Calculated properties

## tetragonal PtRhNiAl<sub>3</sub> [P4mm], +1.2% uniaxial strain along [110]
r2SCAN+rVV10 results
electronic density of states near the Fermi level (within about 0.2 eV): 0.375 states/eV per atom
strain energy: 1.027 meV per atom
uniaxial normal stress (compression negative): 1.901 GPa

## potassium hexachlororuthenate(IV) [P-3m1, no. 164]
LDA results
electronic density of states near the Fermi level (within about 0.2 eV): 0.571 states/eV per atom
electron spin polarization in an energy window around E<sub>F</sub>: -97.69 %
largest atomic spin magnetic moment: 1.187 μB

## 3R-TaSe<sub>2</sub>
r2SCAN+D3(BJ) results
electronic density of states near the Fermi level (within about 0.2 eV): 0.764 states/eV per atom
average band velocity magnitude at E<sub>F</sub>: 2.741 10⁵ m/s

## rhombohedral Nb<sub>2</sub>RhCo<sub>3</sub> [R-3m]
PBEsol results
remark: doubtful: the average over energy may be far from the value at the Fermi level itself, and can even change the other way
electronic density of states near the Fermi level (within about 0.2 eV): 1.546 states/eV per atom

## monoclinic HfW<sub>3</sub>C<sub>2</sub>N<sub>2</sub> [C2/m]
LDA results
electronic density of states near the Fermi level (within about 0.2 eV): 0.237 states/eV per atom

## Heusler MnCo<sub>2</sub>Sn, +1.5% biaxial strain in the (111) plane
LDA results
electronic density of states near the Fermi level (within about 0.2 eV): 0.348 states/eV per atom
average band velocity magnitude at E<sub>F</sub>: 5.041 10⁵ m/s
electron spin polarization in an energy window around E<sub>F</sub>: 78.61 %
largest atomic spin magnetic moment: 3.034 μB
experimental value: unstrained MnCo2Sn (L2_1, Fm-3m): ordered moment 3.6 μB (for Mn)

## tetragonal MoNiCuAl [P4mm], +2% biaxial strain in the (100) plane
r2SCAN results
electronic density of states near the Fermi level (within about 0.2 eV): 0.497 states/eV per atom
average band velocity magnitude at E<sub>F</sub>: 4.825 10⁵ m/s

## orthorhombic La<sub>2</sub>PdCuSi<sub>4</sub> [Amm2], on the lattice of La2NiCuSi4
PBEsol+SOC results
electronic density of states near the Fermi level (within about 0.2 eV): 0.290 states/eV per atom